mBEEF gives P substituting for Se (site 4 of 4) in HfZr2TaSe8 in C2/m (1 in 16) (remark: doubtful: it includes the strain energy of another functional's geometry) an energy of substitution of 1.91 eV.